DFT results

crystal; space group; theory; remark; mixing enthalpy with respect to I4/mmm KNi₂Te₂ and I4/mmm KNi₂Se₂ [meV atom⁻¹]
KNi₂TeSe; Cmcm, no. 63; r2SCAN; doubtful: the cell and its end members may not have kept one structure; -0.189